{"compound": "LiCa2YHf3ZrO12", "space_group": "P4_1, No. 76", "method": "r2SCAN meta-GGA", "in-plane strain for the best match to the Ge(001) substrate without symmetry breaking [%]": 0.9, "minimum matching area on Ge(001) within 2% lattice mismatch [Å²]": 64, "in-plane strain for the best simple symmetry-conserving match to the germanium (001) substrate [%]": 0.9, "epitaxial strain on Ge(001) (best simple match) [%]": 0.9}
{"compound": "CsBaZn[B(OH)4]F4", "space_group": "I-4", "method": "r2SCAN meta-GGA", "in-plane strain for the best match to the Ge(001) substrate without symmetry breaking [%]": 0.9, "minimum matching area on Ge(001) within 2% lattice mismatch [Å²]": 64, "in-plane strain for the best simple symmetry-conserving match to the germanium (001) substrate [%]": 0.9, "epitaxial strain on Ge(001) (best simple match) [%]": 0.9}
{"compound": "Ca3MgHf2Zr2O12", "space_group": "P4_2/n, No. 86", "method": "r2SCAN meta-GGA", "in-plane strain for the best match to the Ge(001) substrate without symmetry breaking [%]": 0.7, "minimum matching area on Ge(001) within 2% lattice mismatch [Å²]": 64, "in-plane strain for the best simple symmetry-conserving match to the germanium (001) substrate [%]": 0.7, "epitaxial strain on Ge(001) (best simple match) [%]": 0.7}
{"compound": "Li3Zn2Be8B3O16", "space_group": "P-4", "method": "r2SCAN meta-GGA", "in-plane strain for the best match to the Ge(001) substrate without symmetry breaking [%]": 0.4, "minimum matching area on Ge(001) within 2% lattice mismatch [Å²]": 16, "in-plane strain for the best simple symmetry-conserving match to the germanium (001) substrate [%]": 0.4, "epitaxial strain on Ge(001) (best simple match) [%]": 0.4}